Within HSE06 with spin–orbit coupling, holes in CuBS2 (space group I-42d) is found to have a peak relaxation-time-normalized power factor at 300 K of 20 ×10¹⁰ W/(m K² s), a peak relaxation-time-normalized power factor at 600 K of 51 ×10¹⁰ W/(m K² s) and a peak relaxation-time-normalized power factor at 900 K of 71 ×10¹⁰ W/(m K² s).

Electrons in the conduction band of LaN4PZn2 (space group No. 121) was studied in HSE06 with spin–orbit coupling, where its largest ratio of power factor to scattering time at 300 K with a thermopower of at least 100 μV/K in magnitude equals 2.3 ×10¹⁰ W/(m K² s), its largest ratio of power factor to scattering time at 600 K with a thermopower of at least 100 μV/K in magnitude equals 6.6 ×10¹⁰ W/(m K² s) and its largest ratio of power factor to scattering time at 900 K with a thermopower of at least 100 μV/K in magnitude equals 18 ×10¹⁰ W/(m K² s).